1. chalcopyrite AIS (I-42d, No. 122), tantalum incorporated on the silver sublattice, sublattice concentration 1/10: r²SCAN+D3(BJ)-ATM (remark: doubtful: it includes the strain energy of another functional's geometry) ΔE_sub 2.4 eV
2. ordered W0.5Mo0.5S0.25Te1.75 (P3m1, No. 156), niobium incorporated on the tungsten sublattice (next to 6 Te), sublattice concentration 1/6: GGA-PBEsol (remark: doubtful: it includes the strain energy of another functional's geometry) ΔE_sub -1.2 eV
3. 211 MAX phase vanadium aluminium carbide, selenium incorporated on the carbon sublattice, sublattice concentration 1/8: GGA-PBEsol ΔE_sub 3.9 eV
4. Cd5S3Te2 (Cm), Sb substituting for Te, 1 in 6: r²SCAN ΔE_sub 1.7 eV
5. Zr2VMnGe2 (P-4m2, No. 115), iron incorporated on the manganese sublattice, sublattice concentration 1/4: r²SCAN (remark: doubtful) ΔE_sub 0.6 eV
6. TiNi2Si3 (I4/mmm, No. 139), copper incorporated on the nickel sublattice (5-fold site), sublattice concentration 1/16: HSE ΔE_sub 1.8 eV
7. CuBS2 (I-42d), Se substituting for S, 1 in 16: SevenNet-l3i5 (machine-learned potential) ΔE_sub 0.5 eV
8. PbSn3S4 (Pm, No. 6), chlorine incorporated on the sulfur sublattice (site 3 of 4), sublattice concentration 1/16: r²SCAN+rVV10 ΔE_sub 0.2 eV
9. TiMo2TaSe8 (Pmm2), Sb substituting for Mo (site 2 of 2), 1 in 8: r²SCAN+rVV10 ΔE_sub 2.8 eV
10. Ca2VIr3 (P6_3/mmc, No. 194), titanium incorporated on the vanadium sublattice, sublattice concentration 1/6: r²SCAN ΔE_sub -0.8 eV
11. CuCo2Ge2 (P2/c, No. 13), indium incorporated on the germanium sublattice (9-fold site), sublattice concentration 1/12: MACE-MPA-0 (machine-learned potential) ΔE_sub 0.6 eV
12. filled skutterudite YRu4P12, sulfur incorporated on the phosphorus sublattice, sublattice concentration 1/24: r²SCAN+SOC (remark: doubtful: it includes the strain energy of another functional's geometry) ΔE_sub -0.3 eV